Simulation summary

rocksalt ScS was studied in LDA, where its shear modulus μ equals 64 GPa and its Young's modulus equals 164 GPa.
Al2(SeO4)3 (R-3) was studied in r2SCAN, where its shear modulus μ equals 43 GPa and its Young's modulus equals 103 GPa.
ZnNi₄O₈ (R3̄m, no. 166) was studied in r2SCAN+U, where its shear modulus μ equals 65 GPa and its Young's modulus equals 166 GPa.
Within r2SCAN, Mn₄Co₅Ga (P4/mmm, no. 123) is found to have a shear modulus μ of 111 GPa and a Young's modulus of 279 GPa.
GaV₂O₅ (P1̄, no. 2) was studied in r2SCAN+U, where its shear modulus μ equals 91 GPa and its Young's modulus equals 239 GPa.
Within r2SCAN+rVV10, Cd4OS3 (Pmn21) is found to have a shear modulus μ of 15 GPa and a Young's modulus of 43 GPa.
Within r2SCAN, MnRuGa₂ (P4/mmm, no. 123) is found to have a shear modulus μ of 63 GPa and a Young's modulus of 167 GPa.
Within r2SCAN, V₂RuB₂ (Cmmm, no. 65) is found to have a shear modulus μ of 211 GPa and a Young's modulus of 511 GPa.
Rh4SiAs3 (Pm) was studied in r2SCAN, where its shear modulus μ equals 77 GPa and its Young's modulus equals 203 GPa.
FePd6Au (P4/mmm) was studied in r2SCAN, where its shear modulus μ equals 55 GPa and its Young's modulus equals 151 GPa.
Within r2SCAN, Na4Pt3O8 (R-3m) is found to have a shear modulus μ of 34 GPa and a Young's modulus of 91 GPa.
Within r2SCAN, Sr2GaGeN (P21/m) is found to have a shear modulus μ of 37 GPa and a Young's modulus of 89 GPa.
Within r2SCAN, LiTl₂InF₆ (Fm3̄m, no. 225) is found to have a shear modulus μ of 19 GPa and a Young's modulus of 50 GPa.
Within r2SCAN, Fe2Co2Ge (R-3m) is found to have a shear modulus μ of 89 GPa and a Young's modulus of 229 GPa.
Within r2SCAN, BaAl₂Te₄ (P4/nbm, no. 125) is found to have a shear modulus μ of 14 GPa and a Young's modulus of 36 GPa.
Nb₅Pd₄As₄ (I4/m, no. 87) was studied in r2SCAN, where its shear modulus μ equals 61 GPa and its Young's modulus equals 164 GPa.
Within r2SCAN, ordered Hf₀.₂₅Zr₀.₇₅C (Pm3̄m, no. 221) is found to have a shear modulus μ of 177 GPa and a Young's modulus of 425 GPa.
CdBe₂Se₃ (Fdd2, no. 43) was studied in r2SCAN+rVV10, where its shear modulus μ equals 35 GPa and its Young's modulus equals 90 GPa.
Within r2SCAN+U, CeMn₂SnO₆ (R3, no. 146) is found to have a shear modulus μ of 59 GPa and a Young's modulus of 157 GPa.
Within r2SCAN, Ca₂SnO₄ (Pbam, no. 55) is found to have a shear modulus μ of 71 GPa and a Young's modulus of 181 GPa.
Within r2SCAN, pseudobrookite Sc₂TiO₅ is found to have a shear modulus μ of 70 GPa and a Young's modulus of 185 GPa.
Within r2SCAN, ordered Ta₀.₅Nb₀.₅O₂ (C2/m, no. 12) is found to have a shear modulus μ of 64 GPa and a Young's modulus of 172 GPa.
Within r2SCAN, ZnHfN₂ (P3m1, no. 156) is found to have a shear modulus μ of 94 GPa and a Young's modulus of 243 GPa.
MgAl₂S₄ (I4̄, no. 82) was studied in r2SCAN, where its shear modulus μ equals 24 GPa and its Young's modulus equals 61 GPa.
Ba3Te4O11 (P-1) was studied in r2SCAN+rVV10, where its shear modulus μ equals 19 GPa and its Young's modulus equals 50 GPa.
ziesite (Cu₂V₂O₇) was studied in r2SCAN, where its shear modulus μ equals 30 GPa and its Young's modulus equals 81 GPa.
Within r2SCAN+rVV10, monoclinic AgSbS₂ (C2/c, no. 15) is found to have a shear modulus μ of 12 GPa and a Young's modulus of 31 GPa.
cubic Laves phase ThIr₂ was studied in r2SCAN, where its shear modulus μ equals 81 GPa and its Young's modulus equals 215 GPa.
Within r2SCAN, MnGaAl (Amm2, no. 38) is found to have a shear modulus μ of 66 GPa and a Young's modulus of 160 GPa.
Cr3S4-type FeTi₂S₄ was studied in r2SCAN, where its shear modulus μ equals 51 GPa and its Young's modulus equals 123 GPa.
Within r2SCAN, BaBe2P2 (I4/mmm) is found to have a shear modulus μ of 50 GPa and a Young's modulus of 123 GPa.
Within r2SCAN, quadruple perovskite Cu₃Mn₄ThO₁₂ is found to have a shear modulus μ of 99 GPa and a Young's modulus of 260 GPa.